crystal; symmetry; system; theory; remark; result
ZrS3; P21/m; +1.5% uniaxial strain along [100]; GFN1-xTB (tight binding); doubtful: it relaxed to a cell whose proportions differ from the given one's by over 8%; lowest optical phonon frequency at Γ (imaginary shown as negative) 78.19 cm^-1
zinc blende SiGe; F-43m; +3.6% shear strain between [001] and [110]; DFT (PBEsol); -; "lowest optical phonon frequency at Γ (imaginary shown as negative) 399.9 cm^-1; directionally averaged lattice thermal conductivity κL at room temperature 102.5 W/mK; average κL at room temperature (isotopically pure) 139.7 W/mK"
monoclinic InTlRb₂O₄; P2/m; +1% biaxial strain in the (010) plane; DFT (r2SCAN); -; "lowest optical phonon frequency at Γ (imaginary shown as negative) 70.18 cm^-1; average ε∞ 4.209; direction-averaged n(0) 2.052"
rhombohedral Zn₃HgS₃Te; R3m; -; PET-MAD-S 1.6+D3(BJ) (machine-learned potential); -; lowest optical phonon frequency at Γ (imaginary shown as negative) 16.29 cm^-1
rhombohedral Sn₂Au; R-3m; +0.75% shear strain between [11-20] and [0001]; PET-OMat-S (machine-learned potential); doubtful: this method may have relaxed the cell to another structure than the given one; lowest optical phonon frequency at Γ (imaginary shown as negative) 90.13 cm^-1
orthorhombic CaO₄Br₂; Ccce; on the lattice of SrO4Br2; BLYP+D3(BJ); -; lowest optical phonon frequency at Γ (imaginary shown as negative) 69.78 cm^-1
rhombohedral Ga₄InSb₅; R3m; +2.4% biaxial strain in the (0001) plane, other dimensions held; DFT (r2SCAN); -; lowest optical phonon frequency at Γ (imaginary shown as negative) 31.23 cm^-1
VP2; C2/m; +1.6% uniaxial strain along [001]; DFT (PBEsol); -; lowest optical phonon frequency at Γ (imaginary shown as negative) 220.6 cm^-1